crystal; symmetry; observed; method; remark; heat of formation [eV per atom]
Ge7C3; #44; -; LDA; doubtful: it includes the strain energy of another functional's geometry; 0.55
Bi3InSb4O12; #1; -; SevenNet-l3i5 (machine-learned potential); doubtful: it relaxed to a cell whose proportions differ from the given one's by over 8%; -1.29
Ag2MgGeS2Te2; Fmm2; -; GGA-PBEsol; -; -0.34
Mo2TeSe3; C2/m; -; rVV10; -; -0.48
IrTi2Si2; #127; -; r²SCAN; -; -0.97
K2Cu2SeTe; P-6m2; -; OFR2; -; -0.66
InSe; #58; InSe (phase not stated): formation enthalpy = -28.2 kcal/mol, or -0.611 eV/atom (298 K, combustion calorimetry); r²SCAN; -; -0.64
GaInBP3; #44; -; GGA-PBEsol; -; -0.07
ScRb2O6Cl; #225; -; r²SCAN; -; -0.95
AlInLi2S2Se2; #5; -; PET-OMat-S (machine-learned potential); -; -1.06
Y4N2S2Se; #12; -; PET-OMat-S (machine-learned potential); -; -1.94
Ba3HfTi2O9; P-3m1; -; GGA-PBEsol; -; -3.34
Sr2AuAs; Fm-3m; -; HSE; -; -1.01
Mo2CSi; Imm2; -; vdW-DF2; -; 0.27
MoCrB2; Amm2; -; PET-OMat-S (machine-learned potential); -; -0.48
HfZnN2; #156; -; RPA@r2SCAN; -; -1.10
CuPdScY; #38; -; r2SCAN+SOC; -; -0.57
Al3Ba3Ge2SbO14; #150; -; r²SCAN; -; -2.75
PbZr3Ca4O12; #229; -; BEEF-vdW; -; -2.80
Sn3SrTe3Se; #38; -; HSE; -; -0.70
GaMn2C MAX phase; -; -; GGA-PBEsol; -; -0.22
HfPd5Zn; P4/mmm; -; LDA; -; -0.61
Cd2MgCaO4; #65; -; LDA; doubtful: it includes the strain energy of another functional's geometry; -2.17
Sc3Au2Cu; P4/mmm; -; HSE; doubtful: it includes the strain energy of another functional's geometry; -0.66
chalcopyrite AlAgSe2; -; -; LDA; -; -0.57
Mg2ZnO3; P-6m2; -; MACE-MPA-0 (machine-learned potential); -; -2.36
Ga3AlPAs3; Pmm2; -; WC; doubtful: it includes the strain energy of another functional's geometry; -0.37
K2TeSOF4; #8; -; r²SCAN; -; -2.00
ZnTiLaGe2; #119; -; HSE; doubtful: it includes the strain energy of another functional's geometry; -0.67
AlInCuLiTe4; #82; -; GGA-PBEsol; -; -0.43
Bi4Se3O4; Amm2; -; HSE; -; -0.77
Zn7S3SeTe3; #160; -; HSE; -; -0.74